Simulation summary

antiperovskite AlLa3N (Pm-3m); PET-OMAD-S (machine-learned potential); shear modulus (Hill average): 30.25 GPa; Young's modulus (Hill average): 78.49 GPa; elastic constant C11: 128.4 GPa; elastic constant C12: 32.70 GPa; elastic constant C44: 22.06 GPa; Poisson's ratio (Hill average): 0.297
TiWAl (P63/mmc); PET-MAD-S 1.6 (machine-learned potential); shear modulus (Hill average): 91.13 GPa; Young's modulus (Hill average): 230.6 GPa; elastic constant C11: 312.7 GPa; elastic constant C12: 134.9 GPa; elastic constant C13: 30.11 GPa; elastic constant C33: 459.9 GPa
cubic NiWTi2 (Fm-3m); MACE-MPA-0 (machine-learned potential); shear modulus (Hill average): 60.58 GPa; Young's modulus (Hill average): 163.2 GPa; elastic constant C11: 261.7 GPa; elastic constant C12: 135.5 GPa; elastic constant C44: 58.97 GPa; Poisson's ratio (Hill average): 0.347
monoclinic InCuCdMgSe4 (Cm); DFT (PBEsol); shear modulus (Hill average): 17.27 GPa; Young's modulus (Hill average): 46.81 GPa; highest zone-centre vibration of the computed cell: 302.4 cm⁻¹; energy of mixing from Mg2CuInSe4 and Cd2CuInSe4 in the Cm structure: 0.136 meV/atom; Poisson's ratio (Hill average): 0.355; longitudinal speed of sound in a polycrystal: 3.871 km/s
cubic AlLu (Pm-3m); PET-OMAD-S (machine-learned potential); shear modulus (Hill average): 27.07 GPa; Young's modulus (Hill average): 72.26 GPa; elastic constant C11: 80.71 GPa; elastic constant C12: 68.83 GPa; elastic constant C44: 64.54 GPa; Poisson's ratio (Hill average): 0.335
tetragonal SnCa2SrO (P4/mmm); MACE-MPA-0 (machine-learned potential); shear modulus (Hill average): 40.52 GPa; Young's modulus (Hill average): 97.87 GPa; elastic constant C11: 95.39 GPa; elastic constant C12: 44.29 GPa; elastic constant C13: 28.87 GPa; elastic constant C33: 107.3 GPa
orthorhombic Cd2Mg2SeTe3 (Amm2); PET-MAD-S 1.6 (machine-learned potential); shear modulus (Hill average): 12.99 GPa; Young's modulus (Hill average): 35.06 GPa; Poisson's ratio (Hill average): 0.349; longitudinal speed of sound in a polycrystal: 3.464 km/s; transverse speed of sound in a polycrystal: 1.666 km/s; elastic Debye temperature: 174.6 K
orthorhombic ordered Ta0.5Nb0.5N (Pmc2_1); PET-OMAD-S (machine-learned potential); shear modulus (Hill average): 62.73 GPa; Young's modulus (Hill average): 172.6 GPa; Poisson's ratio (Hill average): 0.376; longitudinal speed of sound in a polycrystal: 5.651 km/s; transverse speed of sound in a polycrystal: 2.519 km/s; elastic Debye temperature: 362.9 K
cubic Cu4ZrCd (F-43m); PET-OMat-S (machine-learned potential); shear modulus (Hill average): 54.64 GPa; Young's modulus (Hill average): 142.0 GPa; elastic constant C11: 172.2 GPa; elastic constant C12: 90.79 GPa; elastic constant C44: 66.53 GPa; Poisson's ratio (Hill average): 0.299
orthorhombic NbHf3N4 (Pmm2); SevenNet-0 (machine-learned potential); shear modulus (Hill average): 118.6 GPa; Young's modulus (Hill average): 311.2 GPa; Poisson's ratio (Hill average): 0.312; longitudinal speed of sound in a polycrystal: 6.000 km/s; transverse speed of sound in a polycrystal: 3.139 km/s; elastic Debye temperature: 459.2 K
cubic ordered Nb0.75Ta0.25 (Fm-3m); PET-MAD-S 1.6 (machine-learned potential); shear modulus (Hill average): 16.99 GPa; Young's modulus (Hill average): 48.50 GPa; elastic constant C11: 137.3 GPa; elastic constant C12: 98.90 GPa; elastic constant C44: 15.66 GPa; Poisson's ratio (Hill average): 0.428
hexagonal ScCsTe2 (P6_3/mmc); MACE-MPA-0 (machine-learned potential); shear modulus (Hill average): 15.67 GPa; Young's modulus (Hill average): 39.59 GPa; elastic constant C11: 45.16 GPa; elastic constant C12: 18.20 GPa; elastic constant C13: 16.19 GPa; elastic constant C33: 61.01 GPa
orthorhombic Ir2AsPO8 (Imm2); MACE-MPA-0 (machine-learned potential); shear modulus (Hill average): 49.06 GPa; Young's modulus (Hill average): 133.9 GPa; highest zone-centre vibration of the computed cell: 761.8 cm⁻¹; Poisson's ratio (Hill average): 0.365; longitudinal speed of sound in a polycrystal: 5.282 km/s; transverse speed of sound in a polycrystal: 2.435 km/s
rhombohedral Hg8S6SeTe (R3m); PET-OMat-S (machine-learned potential); shear modulus (Hill average): 14.94 GPa; Young's modulus (Hill average): 40.34 GPa; elastic constant C11: 68.00 GPa; elastic constant C12: 33.19 GPa; elastic constant C13: 30.84 GPa; elastic constant C33: 77.82 GPa
Al6PAs3Sb2 (P-4m2); PET-OMat-S (machine-learned potential); shear modulus (Hill average): 34.97 GPa; Young's modulus (Hill average): 88.23 GPa; elastic constant C11: 115.6 GPa; elastic constant C12: 24.40 GPa; elastic constant C13: 45.75 GPa; elastic constant C33: 92.35 GPa
HgCd4Se4Te (Imm2); PET-OMAD-S (machine-learned potential); shear modulus (Hill average): 13.97 GPa; Young's modulus (Hill average): 38.24 GPa; Poisson's ratio (Hill average): 0.369; longitudinal speed of sound in a polycrystal: 3.303 km/s; transverse speed of sound in a polycrystal: 1.504 km/s; elastic Debye temperature: 163.5 K
RbAgTe (P-6m2); vdW-DF3-opt2; shear modulus (Hill average): 14.86 GPa; Young's modulus (Hill average): 37.58 GPa; elastic constant C11: 69.10 GPa; elastic constant C12: 32.76 GPa; elastic constant C13: 9.50 GPa
GaAl4N2P3 (I-4m2); PET-OMat-S (machine-learned potential); shear modulus (Hill average): 57.99 GPa; Young's modulus (Hill average): 147.3 GPa; elastic constant C11: 197.3 GPa; elastic constant C12: 51.47 GPa; elastic constant C13: 85.49 GPa; elastic constant C33: 129.8 GPa
CsZnAs (P4/nmm); DFT (PBEsol); shear modulus (Hill average): 14.54 GPa; Young's modulus (Hill average): 34.27 GPa; elastic constant C11: 55.31 GPa; elastic constant C12: 9.65 GPa; elastic constant C13: 9.45 GPa; elastic constant C33: 16.75 GPa
monoclinic Zn7S4TeSe2 (Cm); Stillinger-Weber (force field); shear modulus (Hill average): 34.95 GPa; Young's modulus (Hill average): 92.33 GPa; Poisson's ratio (Hill average): 0.321; longitudinal speed of sound in a polycrystal: 5.323 km/s; transverse speed of sound in a polycrystal: 2.733 km/s; elastic Debye temperature: 324.8 K
rhombohedral BiZn3Ca3Sb2H3 (R3); PET-MAD-S 1.6+D3(BJ) (machine-learned potential); shear modulus (Hill average): 29.13 GPa; Young's modulus (Hill average): 72.87 GPa; highest zone-centre vibration of the computed cell: 1391 cm⁻¹; energy of mixing from CaZnSbH and CaZnBiH in the P3m1 structure: 0.042 meV/atom; Poisson's ratio (Hill average): 0.251; longitudinal speed of sound in a polycrystal: 3.990 km/s
orthorhombic ordered AlP0.4Sb0.6 (Imm2); PET-MAD-S 1.6 (machine-learned potential); shear modulus (Hill average): 34.54 GPa; Young's modulus (Hill average): 87.01 GPa; Poisson's ratio (Hill average): 0.260; Vickers hardness (empirical estimate): 5.215 GPa; longitudinal speed of sound in a polycrystal: 5.395 km/s; transverse speed of sound in a polycrystal: 3.074 km/s
orthorhombic Al3PtLa2CaGe2 (Amm2); PET-OMat-S (machine-learned potential); shear modulus (Hill average): 41.12 GPa; Young's modulus (Hill average): 103.4 GPa; Poisson's ratio (Hill average): 0.257; longitudinal speed of sound in a polycrystal: 4.518 km/s; transverse speed of sound in a polycrystal: 2.584 km/s; elastic Debye temperature: 304.4 K
tetragonal Ga2CuRu (P4/mmm); PET-MAD-S 1.6 (machine-learned potential); shear modulus (Hill average): 48.35 GPa; Young's modulus (Hill average): 131.3 GPa; elastic constant C11: 264.4 GPa; elastic constant C12: 80.57 GPa; elastic constant C13: 118.0 GPa; elastic constant C33: 227.8 GPa